orthorhombic Sr2DyCu2GaO7 [Ima2, #46], (411) slab, Sr termination above Cu2O4 (out of Cu2O5) and Dy2O by DFT (r2SCAN) → E_vac − EF 4.38 eV
chalcopyrite AgGaS2 [I-42d, #122], Co atom occupying a Ga lattice site, in the growth that favours it most by r²SCAN with HSE06 band edges → defect formation energy at mid-gap 0.43 eV